* YScAl3N5 (Cm): LDA (remark: doubtful: it includes the strain energy of another functional's geometry) formation energy -1.69 eV/atom